Calculated properties

| compound | space group | case | theory | remark | result | observed |
|---|---|---|---|---|---|---|
| AuAg | Pmma | - | MACE-MPA-0 (machine-learned potential) | - | E_form -0.05 eV atom⁻¹ | Ag0.5Au0.5 (alloy, Fm-3m): formation enthalpy -0.95 kcal/mol (solid solution) |
| BaTa2As2O11 | R-3m | Ge_As center, dopant: Ge, 12.5% | r2SCAN+D3(BJ) | doubtful: the cell's symmetry or starting geometry may have kept it from a lower structure | largest local spin magnetic moment μ_spin 0.478 Bohr magnetons | - |
| Co3Ag2Cu3 | Cm | neutral Co vacancy (next to 2 Ag, 4 Co and 6 Cu), 24-atom cell | hybrid DFT (HSE06) | doubtful: the cells may be in different spin or electronic states, so their differences needn't come from the stated change | electron spin polarization in an energy window around EF -19.67 %; total magnetic moment per cell 15.53 Bohr magnetons; largest local spin magnetic moment μ_spin 2.062 Bohr magnetons | - |
| La2Pd6Al | R-3m | (10-11) surface, 9.6 Å slab | r2SCAN-L | doubtful: it includes the strain energy of another functional's geometry | surface energy per unit area 1.08 J m⁻² | - |
| MgMnPd6 | I4mm | (100) surface, 5.8 Å slab | hybrid DFT (HSE06) | - | DOS within ~0.2 eV of EF 0.272 states/eV per atom; electron spin polarization in an energy window around EF -2.15 %; largest local spin magnetic moment μ_spin 4.500 Bohr magnetons | - |
| La2CuAl3 | P6_3/mmc | neutral v_Al center, 36-atom supercell, referenced to the pure elements | SG4 | doubtful: it includes the strain energy of another functional's geometry | defect formation energy 2.17 eV | - |
| K3AuSe2 | R-3c | neutral v_K center, 24-atom supercell, referenced to the pure elements | r2SCAN+D3(BJ) | doubtful: it includes the strain energy of another functional's geometry | defect formation energy 3.36 eV | - |
| Na2LiPSe4 | I-4 | (100) surface, 10.7 Å slab | r2SCAN+D3(BJ) | doubtful: it includes the strain energy of another functional's geometry | surface energy per unit area 0.34 J m⁻² | - |
| MoIr2Co | Cmcm | neutral Ir-on-Mo antisite, 32-atom cell | DFT (r2SCAN) | - | DOS within ~0.4 eV of EF 0.630 states/eV per atom; electron spin polarization in an energy window around EF 13.43 %; total magnetic moment per cell 13.94 Bohr magnetons; largest local spin magnetic moment μ_spin 1.699 Bohr magnetons | - |
| RbO4Br | Pnma | - | MGGAC | - | CBM effective mass 0.81 m₀ | - |
| CrAsTe | P2_13 | - | PET-OMat-S (machine-learned potential) | - | B0 70 GPa | - |
| rock-salt MgSe | Fm-3m | Be substituting for Mg, 1 in 27 | hybrid DFT (HSE06) | - | energy of substitution 2.16 eV | - |
| Al2InSb3 | Cmc2_1 | - | DFT (LDA) | doubtful: it includes the strain energy of another functional's geometry | E_form -0.12 eV atom⁻¹ | - |
| Nb3ON2 | P4/mmm | - | SOGGA | - | volume per atom 12.3 Å³ per atom | - |
| PdNiGeSi | Pmn2_1 | (100) surface, 8.3 Å slab | DFT (r2SCAN) | - | DOS within ~0.2 eV of EF 0.408 states/eV per atom | - |
| Mn6Rh5Pd | Cmmm | (010) surface, 6.4 Å slab | hybrid DFT (HSE06) | - | DOS within ~0.2 eV of EF 0.386 states/eV per atom; electron spin polarization in an energy window around EF -29.95 %; largest local spin magnetic moment μ_spin 4.413 Bohr magnetons | - |
| Sc3Te4 | C2/m | (001) surface, 6.3 Å film | EV93 | - | DOS within ~0.2 eV of EF 0.554 states/eV per atom | - |
| chalcopyrite-type CuPN2 | - | - | DD-r2SCANH | - | calculated maximum gap around the Fermi energy 3.607 eV; calculated E_gap (HOMO-LUMO) 3.607 eV | - |
| Hf5Zn | P4/mmm | (110) surface, 4.4 Å slab | r2SCAN+D3(BJ) | - | work function φ 4.16 eV | - |
| BaSrCu2O3 | P-1 | - | DFT (r2SCAN) | doubtful | directionally averaged hole effective mass (harmonic mean) 4.153 m₀ | - |
| Co4Pt | I4/m | (110) surface, 4.0 Å slab | hybrid DFT (HSE06) | - | calculated energy band gap 0.00 eV | - |
| AuAgIn | I4mm | (110) surface, 4.5 Å film | OFR2 | doubtful: it includes the strain energy of another functional's geometry | surface energy per unit area 0.70 J m⁻² | - |
| Pd6Ge2As | P31m | Si_Ge center, 1/12 substitution | DFT-PBEsol | - | energy of substitution -0.42 eV | - |
| B2 YAl | - | (110) surface, 10.1 Å slab | DFT (r2SCAN) | - | DOS within ~0.2 eV of EF 0.551 states/eV per atom | - |